Computed values

DFT-PBEsol run on ZrPtSi2 [Pmn21], (001) biaxial strain, ε = +1.5% finished: first-shell Zr bond distance (max.) = 3.567 Å, εzz (z normal to the (001) plane) = -1.299 %
DFT-PBEsol run on Zr2Ta5C7 [C2/m], uniaxially strained by +1.6% along [001] finished: first-shell Zr bond distance (max.) = 2.310 Å, mean strain normal to the load axis = -0.308 %
DFT-PBE run on ZrTi2GeO8 [P2], uniaxially strained by -1.5% along [010] finished: first-shell Zr bond distance (max.) = 2.139 Å, mean strain normal to the load axis = 0.597 %
DFT-PBEsol run on Cr3Hf2ZrN6 [Amm2] finished: first-shell Zr bond distance (max.) = 2.319 Å